First-principles data

Within HSE06 hybrid DFT, CsIBr6 [R-3] (remark: doubtful: two programs disagree under PBEsol) is found to have an optical constant n at 193 nm of 1.202 and an absorption index k at 193 nm of 0.000.